Computed values

## zinc-blende ZnS (F-43m), nitrogen replacing sulfur (NS), q = -1, point group Td
PBEsol at r²SCAN's lattice results
average N–Zn bond length (4 bonds of the defect N, 64-site supercell, single k-point): 1.958 angstrom